Computed values

r2SCAN+rVV10 run on Ba2Nb5O9(001) [P4/mmm]/Cu(100) [Fm-3m] junction finished: work per unit area to separate the interface into two free surfaces = 1.44 J/m2, shortest film–substrate distance = 3.08 angstrom, work function of Ba2Nb5O9 minus that of Cu = -2.20 eV
r2SCAN+rVV10 run on Zr3Al3C5(0001) [P6_3/mmc]/ScF3(100) [Pm-3m] junction (remark: this method failed a lab check: work of separation) finished: work per unit area to separate the interface into two free surfaces = 1.11 J/m2
r2SCAN+rVV10 run on R32 Ni3S2(01-12) on R-3m SrZrN2(10-14), fit 2 (remark: this method failed a lab check: work of separation) finished: work per unit area to separate the interface into two free surfaces = 1.82 J/m2
r2SCAN+rVV10 run on InGaP2(112) [P-4m2] [zincblende (110)]/ScVO4(101) [I4_1/amd] junction finished: work per unit area to separate the interface into two free surfaces = 0.536 J/m2, shortest film–substrate distance = 2.11 angstrom, interface dipole Δ = 1.23 eV